Calculated properties

* Al₅AsSb₄ (space group I4̄), Hᵢ⁰ center, 40-atom cell, μi = μi(pure element): LDA (remark: doubtful: it includes the strain energy of another functional's geometry) E_form 1.4 eV
* Cs₂NaBiCl₆ (space group Fm3̄m), Biᵢ⁰ center, 30-atom supercell: r2SCAN+D4 (remark: doubtful) net magnetic moment of the simulation cell (spin only) 0.333 μ_B, maximum site-projected spin moment 0.068 μ_B
* BaMg₃Ga₂ (space group P1̄): r2SCAN density of states N(E) averaged over approximately EF ± 0.4 eV 0.446 states/eV per atom
* CaAu2Zn2Ga2 (space group R-3m), Al substituting for Zn, 1 in 8: PBEsol density of states N(E) averaged over approximately EF ± 0.4 eV 0.371 states/eV per atom